tetragonal B4NAs2Bi in #82; PBEsol; θ_D from elastic constants: 582.6 K
AlNb2W3 in P4/mmm; PBEsol; minimum optical phonon frequency ω_min at the Γ point (imaginary modes negative): 86.97 cm-1
NbRu7 in Cmm2; PET-OMat-S (machine-learned potential); bulk elastic modulus: 262 GPa
CsYS2 in R-3m; DD-r²SCANH; calculated direct gap E_g,dir: 4.317 eV
TaRuN in P4/nmm; r2SCAN; ρ: 13.72 g/cm^3; avg. NN distance r_NN: 2.135 Å; lattice constant a: 3.006 Å; cell length c: 7.931 Å; average Ru-site bond length (first coordination sphere): 2.121 Å
orthorhombic BaHN in #63; r2SCAN; static dielectric constant κ: 16.4
tetragonal CdLiCsS2 in #119; r2SCAN; hole effective mass (harmonic mean over directions): 0.929 m₀
tetragonal AlSr2O3H in #107, biaxial ε_∥ = +3%, (110) plane; r2SCAN; static dielectric constant κ: 12.5
tetragonal AlMg2NaS4 in #121, biaxial ε_∥ = -2.4%, (100) plane; PBEsol; minimum optical phonon frequency ω_min at the Γ point (imaginary modes negative): 103.5 cm-1; mean high-frequency relative permittivity: 4.181; n_∞ (orientational average): 2.045
orthorhombic GaCdSc2 in #71; r²SCAN+rVV10; near-Fermi-level density of states (DOS, window half-width ≈ 0.4 eV): 0.651 states/eV per atom
Ca3Zn5O8 in P3m1; r2SCAN; average volume per atom: 13.8 Å³/atom
trigonal SnZr2S2Se4 in #156, +2.4% [11-20] uniaxial strain; HSE06+D3(BJ); average volume per atom: 23.4 Å³/atom
orthorhombic Ru3HfSc2Si3 in #38; HSE06; formation energy per atom: -1.09 eV/atom
monoclinic ZnN6 in #5, +2% [100] uniaxial strain; r²SCAN+rVV10; average volume per atom: 13.6 Å³/atom
tetragonal Al2Ru5Nb2Ti in #123; MACE-MPA-0 (machine-learned potential) (remark: without LO-TO splitting); highest phonon wavenumber at q = 0 (without LO–TO splitting): 347 cm-1
Nb6IrAl in Pm-3; HSE06; minimum optical phonon frequency ω_min at the Γ point (imaginary modes negative): 124.2 cm-1
Sc3PdAl3Si2 in P-62m; LDA (VWN); near-Fermi-level density of states (DOS, window half-width ≈ 0.2 eV): 0.429 states/eV per atom
orthorhombic TiCdCu2S2Se2 in #42, lattice parameters set to Cu2ZnTiS2Se2 values; PET-OMat-S+D3(BJ) (machine-learned potential) (remark: without LO-TO splitting); highest phonon wavenumber at q = 0 (without LO–TO splitting): 440 cm-1
trigonal Zn2HgSeTe2 in #156; PET-MAD-S 1.6 (machine-learned potential); bulk elastic modulus: 46 GPa
orthorhombic PtCu3Mo4 in #42, lattice parameters set to Mo4Ir3Pt values; v2-sregTM; near-Fermi-level density of states (DOS, window half-width ≈ 0.2 eV): 0.700 states/eV per atom
orthorhombic Ti2MgO5 in #63; PBEsol; calculated direct gap E_g,dir: 2.759 eV; vs experiment: band gap = 3.4 eV (pseudobrookite)
tetragonal GeSi7 in #121; Tersoff (force field); average volume per atom: 20.3 Å³/atom
Ba3NbSn2O9 in P-3m1; vdW-DF-cx (remark: doubtful: it includes the strain energy of another functional's geometry); formation energy per atom: -2.61 eV/atom
TiPd2In in Fm-3m; HSE06 (remark: without LO-TO splitting); highest phonon wavenumber at q = 0 (without LO–TO splitting): 191 cm-1
tetragonal Ru2LaSiAs in #107; PBEsol; elastic modulus C33: 186.6 GPa; elastic modulus C44: 85.38 GPa; VRH Poisson's ratio: 0.246; polycrystalline P-wave velocity: 5.529 km/s; transverse wave speed c_T in a polycrystalline solid: 3.207 km/s; θ_D from elastic constants: 406.7 K
orthorhombic Al3Ti2 in #43; PET-OMAD-S (machine-learned potential); minimum optical phonon frequency ω_min at the Γ point (imaginary modes negative): 97.29 cm-1
monoclinic NiFeCo2Zr2 in #12; SevenNet-0 (machine-learned potential); minimum optical phonon frequency ω_min at the Γ point (imaginary modes negative): 86.76 cm-1
rhombohedral In4HgSb4S in #160; SevenNet-0+D3(BJ) (machine-learned potential); minimum optical phonon frequency ω_min at the Γ point (imaginary modes negative): 12.48 cm-1
monoclinic PbSrBa2Se4 in #10; PBEsol (remark: doubtful); hole effective mass (harmonic mean over directions): 0.573 m₀
hexagonal TaLiO2 in #194; PBEsol; hole effective mass (harmonic mean over directions): 0.652 m₀; arithmetic mean of the Voigt and Reuss shear moduli: 113.9 GPa; isotropic Young's modulus in the Voigt–Reuss–Hill (VRH) scheme: 279.7 GPa; elastic modulus C11: 478.5 GPa; elastic modulus C12: 119.0 GPa
tetragonal AlV3 in #123, biaxial ε_∥ = -1.6%, (100) plane; PBEsol; average volume per atom: 13.3 Å³/atom
delta-WN in P-6m2, +2% biaxial strain in the (10-10) plane; r2SCAN; minimum optical phonon frequency ω_min at the Γ point (imaginary modes negative): 420.2 cm-1